1. luzonite Ga3AlAs4 in P-43m, interstitial W, an ordered alloy: DD-RSH-CAM (remark: a lower state may be missing; a further charge may be stable; a charge may not be stable; this method missed its lab check) upper limit of the stable charge-state range 3 e